Simulation summary

Compound & Space group & System & Theory & Remark & Result \\
\hline
diindium tritelluride & Cmc2_1 & +0.5% biaxial strain in the (001) plane & rev-vdW-DF2 & - & energy relative to the unstrained cell 0.277 meV/atom; mean in-plane stress, positive in tension 0.265 GPa \\
AlTaSi & P2_1/m & - & BEEF-vdW & - & density of states within about 0.4 eV of the Fermi level 0.368 states/eV per atom \\
AlGa2N2Sb & P6_3mc & - & EV93 & doubtful & density of states within about 0.4 eV of the Fermi level 0.197 states/eV per atom \\
Ti5Ru6W & Cmmm & on the lattice of WRu6Al5 & PBEsol & - & density of states within about 0.4 eV of the Fermi level 0.645 states/eV per atom; shear modulus (Hill average) 132.4 GPa; Young's modulus (Hill average) 348.3 GPa; Poisson's ratio (Hill average) 0.315; longitudinal speed of sound in a polycrystal 6.802 km/s; transverse speed of sound in a polycrystal 3.533 km/s \\
Ta4Ti4TeSe3 & I4mm & - & rVV10 & - & transverse speed of sound in a polycrystal 2.072 km/s; elastic Debye temperature 252.5 K \\
Zn3Cd4MgS8 & P3m1 & -0.8% uniaxial strain along [0001] & HSE06 & - & computed smallest direct gap 2.422 eV \\
Ba3SSe2 & P-3m1 & -1% biaxial strain in the (11-20) plane & PBEsol & - & volume 34 Å³/atom \\
Al3B2Sb5 & I-4m2 & - & r2SCAN & - & computed band gap 0.4 eV \\